Computed values

HSE06 gives ScLu2AlO6 (C2/m) a mean distance from the Lu site to its 5 nearest neighbours of 2.252 Å.